| Formula | Space group | Case | Theory | Result |
|---|---|---|---|---|
| AsRb₃Se₃ | P2₁3, no. 198 | - | r2SCAN+rVV10 | B0 15 GPa |
| Ca₃O₉Sc₄ | C2/m, no. 12 | - | DFT (r2SCAN) | net spin moment 0.00 μ_B/atom |
| Al₂O₅Sr₃Te | P4/mmm, no. 123 | - | DFT (r2SCAN) | density 5.24 g/cc; energy relative to competing phases 88 meV/atom; cohesive energy 5.59 eV atom⁻¹ |
| Ga2SiO5 | Pnnm | (110) surface, against: GaAs | HSE06, as a correction to r2SCAN+rVV10 | ionization potential from the HSE06 hybrid functional 10.10 eV; electron affinity (EA) from the HSE06 hybrid functional 4.95 eV |